DFT results

We ran r²SCAN on Y$_{2}$PtSe (yttrium platinum selenide) (R-3m, #166) and found that its electric field gradient V$_{zz}$ at Y is -2.93 ×10²¹ V/m², its EFG asymmetry parameter η at the Y site is 0.00, its electric field gradient V$_{zz}$ at Se is 0.95 ×10²¹ V/m² and its EFG asymmetry parameter η at the Se site is 0.00.

When Sc2Ru5GaB2 (P4/mbm) is calculated with r²SCAN, the electric field gradient V$_{zz}$ at Sc is -2.55 ×10²¹ V/m², the EFG asymmetry parameter η at the Sc site is 0.98, the Sc quadrupolar coupling constant C$_{Q}$ (absolute value) is 13.6 MHz, the highest NQR transition frequency for Sc is 2.61 MHz, the electric field gradient V$_{zz}$ at Ga is 3.56 ×10²¹ V/m² and the EFG asymmetry parameter η at the Ga site is 0.00.

We ran r²SCAN on KHSi$_{2}$O$_{5}$ (Pnma, #62) and found that its electric field gradient V$_{zz}$ at K is 1.97 ×10²¹ V/m², its EFG asymmetry parameter η at the K site is 0.96, its K quadrupolar coupling constant C$_{Q}$ (absolute value) is 2.87 MHz, its highest NQR transition frequency for K is 1.64 MHz, its electric field gradient V$_{zz}$ at H is 0.38 ×10²¹ V/m² and its EFG asymmetry parameter η at the H site is 0.49.

We ran r²SCAN on Mg$_{2}$Ni$_{2}$Cu intermetallic (P4/mbm, #127) and found that its electric field gradient V$_{zz}$ at Mg is 1.68 ×10²¹ V/m², its EFG asymmetry parameter η at the Mg site is 0.83, its Mg quadrupolar coupling constant C$_{Q}$ (absolute value) is 8.07 MHz, its highest NQR transition frequency for Mg is 2.20 MHz, its electric field gradient V$_{zz}$ at Ni is -2.90 ×10²¹ V/m² and its EFG asymmetry parameter η at the Ni site is 0.15.

We ran r²SCAN on Zr$_{8}$Pd$_{3}$Zn intermetallic (P4/mmm, #123) and found that its electric field gradient V$_{zz}$ at Zn is -1.40 ×10²¹ V/m², its EFG asymmetry parameter η at the Zn site is 0.00, its Zn quadrupolar coupling constant C$_{Q}$ (absolute value) is 4.14 MHz and its highest NQR transition frequency for Zn is 1.24 MHz.

When Ca$_{2}$CeThN$_{4}$ (calcium cerium thorium nitride) (P2/m, #10) is calculated with r²SCAN, the electric field gradient V$_{zz}$ at Ce is 12.4 ×10²¹ V/m², the EFG asymmetry parameter η at the Ce site is 0.10, the electric field gradient V$_{zz}$ at Th is 32.4 ×10²¹ V/m², the EFG asymmetry parameter η at the Th site is 0.16, the Th quadrupolar coupling constant C$_{Q}$ (absolute value) is 2436 MHz and the highest NQR transition frequency for Th is 727 MHz.

When Sc$_{8}$IrIn$_{2}$ intermetallic (Immm, #71) is calculated with r²SCAN, the electric field gradient V$_{zz}$ at In is -4.98 ×10²¹ V/m², the EFG asymmetry parameter η at the In site is 0.33, the In quadrupolar coupling constant C$_{Q}$ (absolute value) is 92.9 MHz and the highest NQR transition frequency for In is 15.3 MHz.

When Pa$_{2}$GeS$_{6}$ (Pnnm, #58) is calculated with r²SCAN+rVV10, the electric field gradient V$_{zz}$ at Pa is 9.89 ×10²¹ V/m², the EFG asymmetry parameter η at the Pa site is 0.02, the electric field gradient V$_{zz}$ at Ge is -2.15 ×10²¹ V/m², the EFG asymmetry parameter η at the Ge site is 0.17, the Ge quadrupolar coupling constant C$_{Q}$ (absolute value) is 10.2 MHz and the highest NQR transition frequency for Ge is 1.70 MHz.

When NbV$_{2}$Se$_{6}$ (niobium vanadium selenide) (C2/m, #12) is calculated with r²SCAN+rVV10, the electric field gradient V$_{zz}$ at Nb is -7.05 ×10²¹ V/m², the EFG asymmetry parameter η at the Nb site is 0.05, the Nb quadrupolar coupling constant C$_{Q}$ (absolute value) is 54.6 MHz, the highest NQR transition frequency for Nb is 9.09 MHz, the electric field gradient V$_{zz}$ at V is -2.97 ×10²¹ V/m² and the EFG asymmetry parameter η at the V site is 0.85.

We ran r²SCAN on Zr$_{3}$PS$_{3}$ (I4$_{1}$32, #214) and found that its electric field gradient V$_{zz}$ at S is 3.20 ×10²¹ V/m², its EFG asymmetry parameter η at the S site is 0.23, its S quadrupolar coupling constant C$_{Q}$ (absolute value) is 5.38 MHz and its highest NQR transition frequency for S is 2.71 MHz.

We ran r²SCAN on ZrTi2Ni9 (R3m) and found that its electric field gradient V$_{zz}$ at Zr is -2.00 ×10²¹ V/m², its EFG asymmetry parameter η at the Zr site is 0.00, its Zr quadrupolar coupling constant C$_{Q}$ (absolute value) is 8.52 MHz and its highest NQR transition frequency for Zr is 2.55 MHz.

We ran r²SCAN on Ta$_{2}$Nb$_{5}$Mo$_{4}$ intermetallic (C2/m, #12) and found that its electric field gradient V$_{zz}$ at Ta is 3.95 ×10²¹ V/m², its EFG asymmetry parameter η at the Ta site is 0.75, its Ta quadrupolar coupling constant C$_{Q}$ (absolute value) is 303 MHz and its highest NQR transition frequency for Ta is 60.9 MHz.

When Na$_{2}$WS$_{4}$ (sodium tungsten sulfide) (I-42m, #121) is calculated with r²SCAN+rVV10, the electric field gradient V$_{zz}$ at S is -1.22 ×10²¹ V/m², the EFG asymmetry parameter η at the S site is 0.90, the S quadrupolar coupling constant C$_{Q}$ (absolute value) is 2.05 MHz and the highest NQR transition frequency for S is 1.16 MHz.

We ran r²SCAN+rVV10 on Y$_{6}$MnBi$_{2}$ intermetallic (P-62m, #189) and found that its electric field gradient V$_{zz}$ at Mn is -0.02 ×10²¹ V/m², its electric field gradient V$_{zz}$ at Bi is 2.11 ×10²¹ V/m², its EFG asymmetry parameter η at the Bi site is 0.00, its Bi quadrupolar coupling constant C$_{Q}$ (absolute value) is 21.5 MHz and its highest NQR transition frequency for Bi is 3.59 MHz.

When CaYRhGe$_{2}$ (calcium yttrium rhodium germanide) (C2/m, #12) is calculated with r²SCAN, the electric field gradient V$_{zz}$ at Ca is -1.35 ×10²¹ V/m², the EFG asymmetry parameter η at the Ca site is 0.28, the Ca quadrupolar coupling constant C$_{Q}$ (absolute value) is 1.33 MHz, the highest NQR transition frequency for Ca is 0.283 MHz, the electric field gradient V$_{zz}$ at Y is 0.62 ×10²¹ V/m² and the EFG asymmetry parameter η at the Y site is 0.28.

When Hf$_{3}$NbAl$_{2}$ intermetallic (P-3m1, #164) is calculated with r²SCAN, the electric field gradient V$_{zz}$ at Nb is 4.21 ×10²¹ V/m², the EFG asymmetry parameter η at the Nb site is 0.00, the Nb quadrupolar coupling constant C$_{Q}$ (absolute value) is 32.6 MHz, the highest NQR transition frequency for Nb is 5.43 MHz, the electric field gradient V$_{zz}$ at Al is 0.53 ×10²¹ V/m² and the EFG asymmetry parameter η at the Al site is 0.00.

When KRh$_{2}$SbAs (I4mm, #107) is calculated with r²SCAN, the electric field gradient V$_{zz}$ at Sb is -11.9 ×10²¹ V/m², the EFG asymmetry parameter η at the Sb site is 0.00, the Sb quadrupolar coupling constant C$_{Q}$ (absolute value) is 156 MHz, the highest NQR transition frequency for Sb is 46.8 MHz, the electric field gradient V$_{zz}$ at As is -4.18 ×10²¹ V/m² and the EFG asymmetry parameter η at the As site is 0.00.

When Rb$_{3}$Ce$_{2}$AcS$_{6}$ (rubidium cerium actinium sulfide) (C2/m, #12) is calculated with r²SCAN+rVV10, the electric field gradient V$_{zz}$ at Ac is 18.3 ×10²¹ V/m² and the EFG asymmetry parameter η at the Ac site is 0.00.

When SrYIn intermetallic (I4/mmm, #139) is calculated with r²SCAN, the electric field gradient V$_{zz}$ at Sr is -0.01 ×10²¹ V/m², the electric field gradient V$_{zz}$ at Y is -8.40 ×10²¹ V/m², the EFG asymmetry parameter η at the Y site is 0.04, the electric field gradient V$_{zz}$ at In is 16.7 ×10²¹ V/m², the EFG asymmetry parameter η at the In site is 0.00 and the In quadrupolar coupling constant C$_{Q}$ (absolute value) is 312 MHz.

We ran r²SCAN on ZnGeTeO$_{6}$ (P312, #149) and found that its electric field gradient V$_{zz}$ at Zn is -0.50 ×10²¹ V/m², its EFG asymmetry parameter η at the Zn site is 0.00, its Zn quadrupolar coupling constant C$_{Q}$ (absolute value) is 1.47 MHz, its highest NQR transition frequency for Zn is 0.442 MHz, its electric field gradient V$_{zz}$ at Ge is 2.30 ×10²¹ V/m² and its EFG asymmetry parameter η at the Ge site is 0.00.

We ran r²SCAN on MgAgAl (Pnma) and found that its electric field gradient V$_{zz}$ at Al is 0.81 ×10²¹ V/m², its EFG asymmetry parameter η at the Al site is 0.92, its Al quadrupolar coupling constant C$_{Q}$ (absolute value) is 2.88 MHz and its highest NQR transition frequency for Al is 0.771 MHz.

When SrPb$_{2}$As$_{2}$ (strontium lead arsenide) (R-3m, #166) is calculated with r²SCAN+rVV10, the electric field gradient V$_{zz}$ at Sr is 0.18 ×10²¹ V/m², the EFG asymmetry parameter η at the Sr site is 0.00, the Sr quadrupolar coupling constant C$_{Q}$ (absolute value) is 1.31 MHz, the highest NQR transition frequency for Sr is 0.218 MHz, the electric field gradient V$_{zz}$ at Pb is -10.8 ×10²¹ V/m² and the EFG asymmetry parameter η at the Pb site is 0.00.

When Y2Rh4Ga3Ge (P-4m2) is calculated with r²SCAN, the electric field gradient V$_{zz}$ at Y is -0.34 ×10²¹ V/m², the EFG asymmetry parameter η at the Y site is 0.29, the electric field gradient V$_{zz}$ at Ge is -1.63 ×10²¹ V/m², the EFG asymmetry parameter η at the Ge site is 0.00, the Ge quadrupolar coupling constant C$_{Q}$ (absolute value) is 7.73 MHz and the highest NQR transition frequency for Ge is 1.29 MHz.

We ran r²SCAN on Cu$_{4}$ZnAl$_{3}$ intermetallic (Pmma, #51) and found that its electric field gradient V$_{zz}$ at Zn is -0.43 ×10²¹ V/m², its EFG asymmetry parameter η at the Zn site is 0.06, its Zn quadrupolar coupling constant C$_{Q}$ (absolute value) is 1.27 MHz and its highest NQR transition frequency for Zn is 0.380 MHz.